First-principles data

r2SCAN gives intermetallic RhCu2In [I-4m2] a lattice constant a of 3.927 Å and a lattice constant c of 7.376 Å.